DFT results

formula, symmetry, case, theory, remark, result
Nb2CN, Pmc2_1, at a pressure of 4.5 GPa, optB88-vdW, -, mean density of states in a window of roughly ±0.2 eV centred on EF 0.640 states/eV per atom
LaYO3, P-3m1, +1.2% biaxial strain in the (0001) plane, DFT-LDA, -, E_strain 2.907 meV per atom; mean in-plane normal stress in the tension-positive convention 2.794 GPa
Sn2NiPd, Pmc2_1, -, DFT (PBE), without LO-TO splitting, top zone-centre optical mode 200 cm^-1
nickel oxide (NiO), R-3m, +3% biaxial strain parallel to (0001), DFT (PBE), -, net magnetic moment μ 0.0 Bohr magnetons per atom